RbCoCl₃ (rubidium cobalt trichloride) in Pm-3m, No. 221 | r2SCAN+U | cell volume per atom: 23.9 Å³/atom
ordered LuSn₁.₅Ge₀.₅ in Pmma, No. 51 | r2SCAN | E_f: -0.52 eV/atom
CeP (cerium phosphide) in Fm-3m, No. 225 | r2SCAN (remark: the magnetic order is undecided) | magnetic moment per atom: 0.46 Bohr magnetons per atom
Y2MgGeO6 in Pmc21 | HSE06 | theoretical band gap: 4.36 eV
La2Fe2Ga2C in C2/m | r2SCAN | cell volume per atom: 19.3 Å³/atom
ordered Rb₀.₅Li₀.₅F in C2/c, No. 15 | DD-r2SCANH with spin-orbit coupling | theoretical band gap: 12.37 eV
TlCuFe₂S₄ (thallium copper iron sulfide) in Fmm2, No. 42 | a study of an altermagnet's splitting in HSE06 (with r2SCAN+rVV10's k-mesh correction) (remark: from a coarse k-mesh) | HSE06 mean altermagnetic band splitting: 0.092 eV
AgCs₂SbF₆ in P4/nmm, No. 129, no spin | r2SCAN+rVV10 | theoretical direct gap E_g^dir: 3.44 eV
PtTl₄S₂Cl₂ in Pbam, No. 55 | r2SCAN | cell volume per atom: 26.2 Å³/atom
Tl₆InAs₃ (thallium indium arsenide) in P2₁/m, No. 11 | r2SCAN+rVV10 | modulus of rigidity (G): 8 GPa | Young's modulus: 21 GPa
RbKCl in P4/nmm | r2SCAN+rVV10 | E_f: -1.46 eV/atom
TiMnB4 in P6/mmm | r2SCAN | E_f: -0.65 eV/atom
AlPtRh₄Mn₂B₂ in P2/m, No. 10 | r2SCAN | maximum local moment m_max: 4.16 μB | magnetization: 0.00 T | absolute value of the spin polarization at E_F: 0.0 % | lowest energy among non-FM spin configurations, referenced to FM: -31 meV per magnetic atom
Li5SbS in R3m | r2SCAN | cell volume per atom: 17.4 Å³/atom
La₂CBr₂ in P-3m1, No. 164, compare: mixture | PBEsol against the same mixture | formation energy with respect to competing phases (PBEsol): 180 meV/atom
Lu2Mg5S8 in Immm | HSE06 | theoretical band gap: 3.20 eV